First-principles data

| crystal | space group | system | expt. | method | remark | result |
|---|---|---|---|---|---|---|
| MgAlGaSe4 | P2 | 2 + 2 superlattice | - | DFT-r2SCAN | doubtful | mh* (harmonic average over directions) 0.953 m₀ |
| Mg2SeS | Pmc21 | 1/1 SL | - | GLLB-SC | doubtful | mh* (harmonic average over directions) 0.829 m₀ |
| LaScAl2O6 | P4/mmm | 1 + 1 superlattice | - | DFT-r2SCAN | - | mh* (harmonic average over directions) 0.861 m₀ |
| RhBiS | P213 | - | - | vdW-DF2 | - | mh* (harmonic average over directions) 0.395 m₀ |
| BaMgSbH | P4/nmm | - | - | DFT-r2SCAN | - | mh* (harmonic average over directions) 0.440 m₀ |
| Ga2AsP | Pca21 | 2 + 2 superlattice | - | r²SCAN+rVV10 | - | mh* (harmonic average over directions) 0.223 m₀ |
| LaBr2I | P21/m | - | - | DFT-HSE06 | - | mh* (harmonic average over directions) 0.984 m₀ |
| ZnCd5SeSTe4 | P3m1 | 1/1 SL | - | DFT-r2SCAN | - | mh* (harmonic average over directions) 0.285 m₀ |
| CsAlBiH | P3m1 | - | - | HLE16 | doubtful | mh* (harmonic average over directions) 0.167 m₀ |
| InAl2GaAsPSb2 | P1 | 2/2 SL | - | EV93 | - | mh* (harmonic average over directions) 0.198 m₀ |
| Sr2MnZnO2S2 | P3m1 | - | - | LDA+U | - | mh* (harmonic average over directions) 0.630 m₀; largest local spin magnetic moment μ_spin 4.370 μ_B |
| Hg2ZnCdS4 | Pm | 2/2 SL | - | DFT-r2SCAN | - | mh* (harmonic average over directions) 0.243 m₀ |
| SrCaCo4Ga4 | P2/c | 2 + 2 superlattice | - | DFT-HSE06 | doubtful | mh* (harmonic average over directions) 0.262 m₀ |
| zinc-blende ZnSe | F-43m | - | hole mass = 0.6 m_e (zincblende) | DFT-PBEsol | - | mh* (harmonic average over directions) 0.218 m₀ |
| Ca2Mg4Se3S3 | P2/c | 2 + 2 superlattice | - | TASK | - | mh* (harmonic average over directions) 0.593 m₀ |
| Cs2Zn2AsP | P-6m2 | 1 + 1 superlattice | - | SCAN+rVV10 | - | mh* (harmonic average over directions) 0.156 m₀ |
| BeHgSiGeAs4 | I-4 | 1/1 SL | - | DFT-r2SCAN | - | mh* (harmonic average over directions) 0.151 m₀ |
| NbCoSi | F-43m | - | - | MS-B86bl | - | mh* (harmonic average over directions) 0.564 m₀ |
| MgHgCd2Se4 | P2221 | 2/2 SL | - | MGGAC | - | mh* (harmonic average over directions) 0.445 m₀ |
| GeInBiSe | P3m1 | - | - | TM | - | mh* (harmonic average over directions) 0.230 m₀ |
| RbScSe2 | R3m | - | - | DFT-r2SCAN | - | mh* (harmonic average over directions) 0.504 m₀ |
| RbTlF2 | Amm2 | 1/1 SL | - | rev-vdW-DF2 | doubtful | mh* (harmonic average over directions) 0.824 m₀ |
| BaCaO4 | Cmmm | 1/1 SL | - | DFT-r2SCAN | doubtful: two programs disagree under PBEsol | mh* (harmonic average over directions) 2.463 m₀ |
| In2SeSH2 | Pm | 2/2 SL | - | r²SCAN+D3(BJ) | - | mh* (harmonic average over directions) 2.498 m₀ |